Simulation summary

Q: What does PBE0-D3(BJ)//ωB97X-D3(BJ) give for the gas-phase abstraction Cu(iPr-amd) + NH2 → Cu(CH3CH(CH2)NC(CH3)NCH(CH3)CH3) + NH3 (iPr-amd: N,N'-diisopropylacetamidinate) (remark: the same calculation in ωB97M-V missed its lab check on transition metals' reaction enthalpies)?
A: The ΔH_rxn at 298 K is -59.7 kJ mol⁻¹.

Q: What does r2SCAN-D4//ωB97X-D3(BJ) give for the gas-phase ligand exchange ScCl3 + GeH4 → ScHCl2 + GeH3Cl (remark: not checked against measurements)?
A: The ΔH_rxn at 298 K is 163.9 kJ mol⁻¹.

Q: What does PBE0-D3(BJ)//ωB97X-D3(BJ) give for the protolysis of cyclopentadienyl(nitrosyl)nickel by HI in the gas phase, giving NiI(NO) and cyclopentadiene (remark: the same calculation in ωB97M-V missed its lab check on transition metals' reaction enthalpies; spin-contaminated)?
A: The ΔH_rxn at 298 K is 20.4 kJ mol⁻¹.

Task: estimate the ωB97M-V//ωB97X-D3(BJ) result for the gas-phase insertion pathway from B(CH3)3 + SiHCl to CH3B(CH3)SiHClCH3.
Answer: ΔH_rxn at 298 K -161.6 kJ mol⁻¹, Gibbs free energy change for the reaction at 100 °C and 1 bar -103.7 kJ mol⁻¹, Gibbs free energy change for the reaction at 200 °C and 1 bar -88.3 kJ mol⁻¹, Gibbs free energy change for the reaction at 300 °C and 1 bar -73.3 kJ mol⁻¹ and Gibbs free energy change for the reaction at 400 °C and 1 bar -58.4 kJ mol⁻¹

Task: estimate the r2SCAN-D4//ωB97X-D3(BJ) result for the gas-phase abstraction Rh(EtCp)(CO)2 + OH → Rh(cyclo[C(CH2CH2)CHCHCHCH])(CO)2 + H2O (remark: the same calculation in ωB97M-V missed its lab check on transition metals' reaction enthalpies).
Answer: ΔH_rxn at 298 K -75.9 kJ mol⁻¹

Q: What does PW6B95-D3(BJ)//ωB97X-D3(BJ) give for the gas-phase protolysis Pt(CH3)3Cp + HBr → Pt(CH3)3Br + CpH (remark: the same calculation in ωB97M-V missed its lab check on transition metals' reaction enthalpies)?
A: The ΔH_rxn at 298 K is 22.4 kJ mol⁻¹.

Task: estimate the PW6B95-D3(BJ)//ωB97X-D3(BJ) result for the gas-phase protolysis SiH3N(CH3)2 + HBr → SiH2BrN(CH3)2 + H2.
Answer: ΔH_rxn at 298 K -99.9 kJ mol⁻¹

Task: estimate the PW6B95-D3(BJ)//ωB97X-D3(BJ) result for the gas-phase oxidative addition Ir(C2H4)(acac) + CH3CH2I → Ir(C2H4)(C2H5)(acac)I (acac: acetylacetonate) (remark: the same calculation in ωB97M-V missed its lab check on transition metals' reaction enthalpies).
Answer: ΔH_rxn at 298 K -216.0 kJ mol⁻¹